[hybrid DFT (HSE06)] CaHgPH (P6_3mc, no. 186) (remark: doubtful: it includes the strain energy of another functional's geometry): E_form = -0.5 eV atom⁻¹
[DFT-PBEsol] In5Al2N3Sb4 (R3m, no. 160): E_form = 0.2 eV atom⁻¹
[HSE06+D3(BJ)] Hf4ZrS9Te (P3m1, no. 156) (remark: doubtful: it includes the strain energy of another functional's geometry): E_form = -1.8 eV atom⁻¹
[hybrid DFT (HSE06)] Rb2K2AgAuSb2 (Pm): E_form = -0.5 eV atom⁻¹
[DFT (LDA)] Ca2IrBiO6 (R-3, no. 148) (remark: doubtful: it includes the strain energy of another functional's geometry): E_form = -2.2 eV atom⁻¹
[DFT (r2SCAN)] NaScRuH6 (F-43m, no. 216): E_form = -0.5 eV atom⁻¹
[SCAN] PbGe3C2 (P3m1, no. 156) (remark: doubtful: it includes the strain energy of another functional's geometry): E_form = 0.8 eV atom⁻¹
[RPA@r2SCAN] TlHCl2 (P2_1/m, no. 11) (remark: doubtful: it includes the strain energy of another functional's geometry): E_form = -0.8 eV atom⁻¹
[hybrid DFT (HSE06)] SrFeAl2 (Cmcm, no. 63) (remark: not the ground state; doubtful): E_form = -0.1 eV atom⁻¹
[PET-OMAD-S (machine-learned potential)] TiHgS2 (R-3m, no. 166): E_form = -1.0 eV atom⁻¹
[hybrid DFT (HSE06)] HgCdSeTe (P3m1, no. 156) (remark: doubtful: it includes the strain energy of another functional's geometry): E_form = -0.5 eV atom⁻¹
[PET-OMAD-S (machine-learned potential)] SrCuAs (P6_3/mmc, no. 194): E_form = -0.8 eV atom⁻¹
[r2SCAN-L] FeCo4Cu3 (Pmmm, no. 47) (remark: doubtful: it includes the strain energy of another functional's geometry): E_form = 0.1 eV atom⁻¹
[PET-MAD-S 1.6 (machine-learned potential)] Bi2GeTe4 (I-4m2): E_form = -0.1 eV atom⁻¹ [experimental value: Bi2GeTe4 (R-3m): formation enthalpy = -149.8 kJ/mol (298 K, EMF)]
[rVV10] SnReS4 (C2/m): E_form = -0.4 eV atom⁻¹
[DFT (LDA)] WSn2Se6 (P-6m2) (remark: doubtful: it includes the strain energy of another functional's geometry): E_form = -0.1 eV atom⁻¹
[DFT (r2SCAN)] Li7Ni3 (C2/m, no. 12): E_form = 0.1 eV atom⁻¹
[DFT (LDA)] C10H8Br2I2Sb2Pt (P-1, no. 2) (remark: doubtful: it includes the strain energy of another functional's geometry): E_form = 0.2 eV atom⁻¹
[DFT-PBEsol] CdV2O4 (Cmcm, no. 63) (remark: not the ground state): E_form = -1.9 eV atom⁻¹
[DFT (r2SCAN)] SrMgSSe (R3m, no. 160): E_form = -1.9 eV atom⁻¹
[DFT (r2SCAN)] K2CdSnI6 (R3): E_form = -1.2 eV atom⁻¹
[optPBE-vdW] TiCr2Pt9 (P4/mmm, no. 123) (remark: doubtful: it includes the strain energy of another functional's geometry): E_form = -0.4 eV atom⁻¹
[hybrid DFT (HSE06)] HfPdAu6 (C2, no. 5) (remark: doubtful: it includes the strain energy of another functional's geometry): E_form = -0.3 eV atom⁻¹
[DFT-PBEsol] SrTa2P2O11 (Cm, no. 8): E_form = -2.8 eV atom⁻¹